Calculated properties

Compound, Space group, Case, Functional, Remark, Isotropic hyperfine coupling constant a_iso of ⁹⁵Mo [MHz], Anisotropic ⁹⁵Mo hyperfine constant b (A∥ = a + 2b) [MHz]
monoclinic ZrO2, "P21/c, monoclinic", "point defect Mo_{Zr}, charge -1, spin 3/2, about C1 symmetry, nucleus: Mo with 6 O at 2.03 to 2.25 Å, part of the defect and with the most spin", PBEsol on HSE06 geometries, "transition-metal guests' couplings missed their lab check; the orbital term is left out, and may be large", 61.1, -2.25